Simulation summary

HSE06 (partly with r2SCAN force constants) + T-matrix and Boltzmann transport gives Li replacing Ga in wurtzite GaN (P6_3mc) (neutral defect with 2 unpaired electrons, concentration 1 × 10²⁰ cm⁻³) (remark: the same calculation in r2SCAN missed its lab check; leaves out scattering by the defect's spin or reorientation; the change in the bonds probably reaches beyond the atoms calculated; from a small supercell, whose images affect the defect strongly; rough, as its distortion may be an artifact of one k-point) a mean phonon-defect scattering rate from the mass change alone (1 THz) of 0.033 ns⁻¹, a mean phonon-defect scattering rate from the mass change alone (1.5 THz) of 0.16 ns⁻¹, a mean phonon-defect scattering rate from the mass change alone (2 THz) of 0.49 ns⁻¹, a mean phonon-defect scattering rate from the mass change alone (3 THz) of 2.2 ns⁻¹, a mean phonon-defect scattering rate from the mass change alone (4 THz) of 6.6 ns⁻¹ and a mean phonon-defect scattering rate from the mass change alone (6 THz) of 42 ns⁻¹.
r2SCAN + T-matrix and Boltzmann transport predicts that N replacing O in wurtzite ZnO (q = +1, S = 2/2, without phonon–carrier scattering, n_def = 1×10²⁰ cm⁻³) (remark: this method missed its lab check on dopants that give free carriers; leaves out scattering by the defect's spin or reorientation; sensitive to a small gap between the defect's levels) has a mean phonon-defect scattering rate from the mass change alone (1.5 THz) of 0.00073 ns⁻¹, a mean phonon-defect scattering rate from the mass change alone (2 THz) of 0.0022 ns⁻¹, a mean phonon-defect scattering rate from the mass change alone (3 THz) of 0.018 ns⁻¹ and a mean phonon-defect scattering rate from the mass change alone (4 THz) of 0.016 ns⁻¹.
r2SCAN + T-matrix and Boltzmann transport predicts that Bi on As's site in zinc-blende InAs (F-43m) (neutral, 1e20 defects/cm³) (remark: this method missed its lab check; the host's gap nearly or wholly closes in this functional) has a mean phonon-defect scattering rate from the mass change alone (0.5 THz) of 0.098 ns⁻¹, a mean phonon-defect scattering rate from the mass change alone (1 THz) of 4.6 ns⁻¹, a mean phonon-defect scattering rate from the mass change alone (1.5 THz) of 26 ns⁻¹ and a mean phonon-defect scattering rate from the mass change alone (2 THz) of 9.7 ns⁻¹.
PBEsol (partly with r2SCAN force constants) + T-matrix and Boltzmann transport predicts that Ti replacing B in cubic BAs (charge state -1, 2 unpaired electrons, off-site Ti resembling a vacancy-interstitial pair, free-carrier scattering neglected, defect concentration 1 × 10²⁰ cm⁻³) (remark: the same calculation in r2SCAN missed its lab check on dopants that give free carriers; leaves out scattering by the defect's spin or reorientation; from a small supercell, whose images affect the defect strongly; sensitive to a small gap between the defect's levels) has a mean phonon-defect scattering rate from the mass change alone (1.5 THz) of 0.066 ns⁻¹, a mean phonon-defect scattering rate from the mass change alone (2 THz) of 0.23 ns⁻¹, a mean phonon-defect scattering rate from the mass change alone (3 THz) of 1.8 ns⁻¹, a mean phonon-defect scattering rate from the mass change alone (4 THz) of 12 ns⁻¹, a mean phonon-defect scattering rate from the mass change alone (6 THz) of 9.6 ns⁻¹ and a mean phonon-defect scattering rate from the mass change alone (8 THz) of 3.4 ns⁻¹.
PBEsol (partly with r2SCAN force constants) + T-matrix and Boltzmann transport predicts that F replacing Te in ZnTe (F-43m) (charge state +1, off-center F, free-carrier scattering neglected, defect concentration 1×10²⁰ cm⁻³) (remark: the same calculation in r2SCAN missed its lab check on dopants that give free carriers) has a mean phonon-defect scattering rate from the mass change alone (0.5 THz) of 0.066 ns⁻¹, a mean phonon-defect scattering rate from the mass change alone (1 THz) of 1.2 ns⁻¹, a mean phonon-defect scattering rate from the mass change alone (1.5 THz) of 9.1 ns⁻¹ and a mean phonon-defect scattering rate from the mass change alone (2 THz) of 29 ns⁻¹.
HSE06 (partly with r2SCAN force constants) + T-matrix and Boltzmann transport gives Bi replacing Ga in beta-Ga2O3 (octahedral Ga site, neutral charge state, defect concentration 1 × 10²⁰ cm⁻³) (remark: the same calculation in r2SCAN missed its lab check; the longest shear waves are probably too slow) a mean phonon-defect scattering rate from the mass change alone (1 THz) of 0.39 ns⁻¹.